Calculated properties

Ta3Mo2Ir in P4/mmm, 193Ir Mössbauer spectrum | r2SCAN | isomer shift against Ir metal (Ir) 1.32 mm/s
Al4 Ge2 Ir1 Y1 in R-3m, 193Ir Mössbauer spectrum | r2SCAN | isomer shift against Ir metal (Ir) 1.40 mm/s